{"compound": "MgTeCl6", "space_group": "R-3", "method": "an independent-particle absorption spectrum (r2SCAN+rVV10, shifted to G0W0's gap)", "230 nm birefringence": 0.317, "optical constant n at 230 nm": 2.67, "calculated offset of the absorption edge above Eg [eV]": 0.17}